Simulation summary

r2SCAN on HSE06 geometries run on monoclinic hafnium dioxide, osmium replacing hafnium, charge -3, spin 1/2, about C1 symmetry, nucleus: O with 1 Os at 2.01 Å and 3 Hf at 2.07 to 2.22 Å, 2.01 Å from the atom with the most spin (remark: this charge is never the stable one; in a test radical the isotropic part was over 25% off the all-electron value) finished: isotropic part of the ¹⁷O hyperfine tensor = -6.46 MHz, A_dip(¹⁷O) (A∥ = A_iso + 2A_dip) = -7.41 MHz
PBEsol on HSE06 geometries run on monoclinic zirconium oxide, chlorine replacing oxygen next to an interstitial hydrogen atom, charge +1, spin 1/2, on the O site with 3 Zr at a mean 2.09 Å, about C1 symmetry, nucleus: O with 4 Zr at 2.11 to 2.30 Å, 2.11 Å from the atom with the most spin (remark: this charge is never the stable one) finished: isotropic part of the ¹⁷O hyperfine tensor = 2.22 MHz, A_dip(¹⁷O) (A∥ = A_iso + 2A_dip) = -6.84 MHz, ¹⁷O nuclear quadrupole coupling e²Qq/h = -0.44 MHz, net spin within the atom's Voronoi cell = 0.070 electrons
HSE06 run on zircon-type hafnium orthosilicate, titanium replacing hafnium next to a vacancy on the oxygen sublattice, charge -1, spin 1/2, about Cs symmetry, nucleus: O with 1 Si at 1.62 Å, 1 Hf at 2.09 Å and 1 Ti at 2.24 Å, 2.24 Å from the atom with the most spin, mean of 2 alike finished: isotropic part of the ¹⁷O hyperfine tensor = 1.66 MHz, A_dip(¹⁷O) (A∥ = A_iso + 2A_dip) = -0.71 MHz, ¹⁷O nuclear quadrupole coupling e²Qq/h = -2.78 MHz, asymmetry parameter η = 0.84, net spin within the atom's Voronoi cell = 0.001 electrons, site-projected net spin of p character (PAW sphere) = -0.003 electrons
r2SCAN on HSE06 geometries run on α-aluminium oxide (R-3c), yttrium replacing aluminum next to zinc replacing aluminum, charge +2, spin 3/2, about C1 symmetry, nucleus: O with 3 Al at 1.91 to 2.13 Å, with the most spin (remark: the ground state is unsure; in a test radical the isotropic part was over 25% off the all-electron value) finished: isotropic part of the ¹⁷O hyperfine tensor = -27.3 MHz, A_dip(¹⁷O) (A∥ = A_iso + 2A_dip) = -32.5 MHz
DD-PBE0 on HSE06 geometries run on ordered Hf0.5Zr0.5O2 (Pc), scandium replacing hafnium next to a vacancy on the oxygen sublattice, polar orthorhombic phase, Hf and Zr in alternate (001) planes, charge 0, spin 1/2, on the O site with 2 Hf and 1 Zr at a mean 2.11 Å, about C1 symmetry, nucleus: O with 2 Hf at 2.02 to 2.20 Å and 1 Zr at 2.15 Å, 4.06 Å from the atom with the most spin finished: isotropic part of the ¹⁷O hyperfine tensor = -7.76 MHz, A_dip(¹⁷O) (A∥ = A_iso + 2A_dip) = -2.03 MHz, ¹⁷O nuclear quadrupole coupling e²Qq/h = 1.64 MHz, net spin within the atom's Voronoi cell = 0.038 electrons
r2SCAN on HSE06 geometries run on zincite (zinc(II) oxide), copper replacing zinc next to sodium replacing zinc, charge -1, spin 1/2, about Cs symmetry, nucleus: O with 3 Zn at 1.95 to 1.97 Å and 1 Cu at 2.00 Å, 2.0 Å from the atom with the most spin, mean of 2 alike (remark: in a test radical the isotropic part was over 25% off the all-electron value) finished: isotropic part of the ¹⁷O hyperfine tensor = -21.0 MHz, A_dip(¹⁷O) (A∥ = A_iso + 2A_dip) = -9.88 MHz
DD-PBE0 on HSE06 geometries run on rutile SnO2 (P42/mnm), Pt on Sn's site, charge +1, spin 1/2, about D2h symmetry, nucleus: O with 1 Pt at 1.94 Å and 2 Sn at 2.16 Å, 1.94 Å from the atom with the most spin, mean of 2 alike finished: isotropic part of the ¹⁷O hyperfine tensor = -19.4 MHz, A_dip(¹⁷O) (A∥ = A_iso + 2A_dip) = -34.0 MHz, ¹⁷O nuclear quadrupole coupling e²Qq/h = -5.73 MHz, net spin within the atom's Voronoi cell = 0.205 electrons
DD-PBE0 on HSE06 geometries run on bixbyite yttrium(III) oxide, fluorine replacing oxygen next to fluorine replacing oxygen, charge +1, spin 1/2, about C1 symmetry, nucleus: O with 4 Y at 2.22 to 2.33 Å, 4.23 Å from the atom with the most spin (remark: this charge is never the stable one) finished: isotropic part of the ¹⁷O hyperfine tensor = -12.0 MHz, A_dip(¹⁷O) (A∥ = A_iso + 2A_dip) = -2.21 MHz, ¹⁷O nuclear quadrupole coupling e²Qq/h = -0.67 MHz, net spin within the atom's Voronoi cell = 0.043 electrons
r2SCAN on HSE06 geometries run on bixbyite indium sesquioxide, zinc replacing indium next to zirconium replacing indium, charge +1, spin 1/2, on the In site with 6 O at a mean 2.19 Å and the In site with 6 O at a mean 2.19 Å, about C1 symmetry, nucleus: O with 1 Zn at 2.05 Å and 3 In at 2.19 to 2.24 Å, 2.86 Å from the atom with the most spin (remark: in a test radical the isotropic part was over 25% off the all-electron value) finished: isotropic part of the ¹⁷O hyperfine tensor = -6.54 MHz, A_dip(¹⁷O) (A∥ = A_iso + 2A_dip) = -9.52 MHz
HSE06 run on IGZO (InGaZnO4) (P2/m), rhodium replacing gallium, Ga and Zn ordered in rows, charge -1, spin 1/2, about Cs symmetry, nucleus: O with 2 Ga at 1.87 to 2.15 Å and 2 Zn at 1.99 Å, 3.67 Å from the atom with the most spin finished: isotropic part of the ¹⁷O hyperfine tensor = -8.35 MHz, A_dip(¹⁷O) (A∥ = A_iso + 2A_dip) = -1.12 MHz, ¹⁷O nuclear quadrupole coupling e²Qq/h = -2.57 MHz, asymmetry parameter η = 0.89, net spin within the atom's Voronoi cell = 0.008 electrons, s-projected spin magnetization within the atom's PAW sphere = 0.001 electrons
PBEsol on HSE06 geometries run on anatase (titania), cobalt replacing titanium, charge -2, spin 3/2, about C2 symmetry, nucleus: O with 2 Ti at 1.86 to 1.87 Å and 1 Co at 2.13 Å, 2.13 Å from the atom with the most spin, mean of 2 alike (remark: another electronic state than HSE06's) finished: isotropic part of the ¹⁷O hyperfine tensor = -11.7 MHz, A_dip(¹⁷O) (A∥ = A_iso + 2A_dip) = -3.32 MHz, ¹⁷O nuclear quadrupole coupling e²Qq/h = 1.16 MHz, net spin within the atom's Voronoi cell = 0.077 electrons
HSE06 run on hexagonal lanthanum(III) oxide (P-3m1), aluminum replacing lanthanum next to the oxygen self-interstitial, charge +1, spin 1/2, about C1 symmetry, nucleus: O with 1 O at 1.34 Å and 3 La at 2.57 to 3.18 Å, part of the defect and with the most spin finished: isotropic part of the ¹⁷O hyperfine tensor = -49.7 MHz, A_dip(¹⁷O) (A∥ = A_iso + 2A_dip) = -99.8 MHz, ¹⁷O nuclear quadrupole coupling e²Qq/h = 16.0 MHz, asymmetry parameter η = 0.75, net spin within the atom's Voronoi cell = 0.555 electrons, s-projected spin magnetization within the atom's PAW sphere = 0.010 electrons
PBEsol on HSE06 geometries run on MgO (Fm-3m), Ti on Mg's site next to a vacancy of Mg, charge +2, spin 1, about C2v symmetry, nucleus: O with 6 Mg at 2.07 to 2.13 Å, 2.96 Å from the atom with the most spin, mean of 2 alike (remark: HSE06, which gave the structure, may spread the hole too far) finished: isotropic part of the ¹⁷O hyperfine tensor = -0.26 MHz, A_dip(¹⁷O) (A∥ = A_iso + 2A_dip) = -2.55 MHz, ¹⁷O nuclear quadrupole coupling e²Qq/h = -0.52 MHz, net spin within the atom's Voronoi cell = 0.033 electrons
HSE06 run on β-gallia (C2/m), calcium replacing gallium next to silicon replacing gallium, charge +1, spin 1/2, on the Ga site with 4 O at a mean 1.84 Å and the Ga site with 6 O at a mean 2.00 Å, about C1 symmetry, nucleus: O with 2 Ga at 1.91 to 2.06 Å and 1 Ca at 2.32 Å, with the most spin finished: isotropic part of the ¹⁷O hyperfine tensor = -52.6 MHz, A_dip(¹⁷O) (A∥ = A_iso + 2A_dip) = -127 MHz, ¹⁷O nuclear quadrupole coupling e²Qq/h = -14.3 MHz, asymmetry parameter η = 0.56, net spin within the atom's Voronoi cell = 0.858 electrons, s-projected spin magnetization within the atom's PAW sphere = 0.013 electrons
PBEsol on HSE06 geometries run on rutile germanium oxide, iridium replacing germanium, charge +1, spin 1, about D2h symmetry, nucleus: O with 2 Ge at 1.89 to 1.95 Å and 1 Ir at 1.93 Å, 1.93 Å from the atom with the most spin, mean of 4 alike finished: isotropic part of the ¹⁷O hyperfine tensor = -3.51 MHz, A_dip(¹⁷O) (A∥ = A_iso + 2A_dip) = -11.9 MHz, ¹⁷O nuclear quadrupole coupling e²Qq/h = 5.66 MHz, net spin within the atom's Voronoi cell = 0.145 electrons